Formula	Symmetry	System	Theory	Remark	Result
Sr2Zn2Sb2O	P6_3/mmc, #194	neutral strontium self-interstitial (Sr_i), 42-atom cell, chemical potentials of the pure elements	MS-B86bl	doubtful: it includes the strain energy of another functional's geometry	formation energy 2.19 eV
TiNbSi2As2	P4mm, #99	manganese atom occupying a titanium lattice site (Mn_Ti), sublattice concentration 1/4	HSE12s	-	density of states within about 0.4 eV of the Fermi level 0.257 states/eV per atom; spin polarisation near the Fermi level 2.91 %; net spin moment of the cell 3.494 μB; largest spin moment on one atom 4.174 μB
Au2CuZn4	R-3m	(0001) surface, 13.6 Å film	HSE	doubtful: it includes the strain energy of another functional's geometry	surface energy 0.84 J/m²
Sc4BiSe2	P2_1/m, #11	-	HSE	-	density of states within about 0.4 eV of the Fermi level 0.468 states/eV per atom
2H-stannic sulfide	P-3m1, #164	tungsten atom occupying a tin lattice site (W_Sn), sublattice concentration 1/9	vdW-DF2	doubtful: the moment doesn't fit the electron count, so bands are partly filled on this k-mesh	net spin moment of the cell 0.722 μB; largest spin moment on one atom 0.316 μB
VNiGa	P-6m2, #187	(11-20) face, 4.1 Å slab	GGA-PBEsol	-	calculated band gap 0.00 eV
WNi6Ga	P4/mmm, #123	neutral vacant gallium site (Va_Ga), 32 atoms/cell	MS0	-	density of states within about 0.4 eV of the Fermi level 0.660 states/eV per atom
Ti3Fe2Al	P4/mmm	(101) surface, 8.3 Å film	GGA-PBEsol	-	surface energy 2.51 J/m²
HfTi3Mo4C8	P2/m, #10	neutral hafnium-on-titanium antisite (Hf_Ti) (site 2 of 2), 32-atom cell, chemical potentials of the pure elements	MACE-MPA-0 (machine-learned potential)	-	formation energy -0.08 eV
La2Ir3PdSi4	P-4m2, #115	neutral vacant silicon site (Va_Si) (site 1 of 3), 30-atom cell, chemical potentials of the pure elements	PET-OMAD-S (machine-learned potential)	-	formation energy 2.07 eV
Ca2AgIn	Fm-3m, #225	-	r²SCAN	-	density of states within about 0.4 eV of the Fermi level 0.592 states/eV per atom
NiAg2Al5	R3m, #160	(11-20) face, 4.3 Å slab	GGA-PBEsol	-	net magnetic moment 0.04 μB per atom